Calculated properties

Crystal; Symmetry; Method; Result
RuBe2; P63/mmc; r²SCAN; N_4d(EF) of Ru in states/(eV·Ru atom) 1.50
CsLiMgS2; I-4m2; r2SCAN+rVV10; "nearest-neighbour bond length d(Li–S) 2.45 Å; nearest-neighbour bond length d(Mg–S) 2.45 Å; nearest-neighbour bond length d(Cs–S) 3.68 Å"
KTlUCl6; P-31c; r2SCAN+U; magnetisation μ0M 0.073 T
GdMoO4Br; P-1; r²SCAN; "elastic constant C44 9.9 GPa; elastic constant C55 28.0 GPa; elastic constant C66 11.5 GPa; elastic constant C14 -1.4 GPa; elastic constant C15 8.1 GPa; elastic constant C16 1.5 GPa"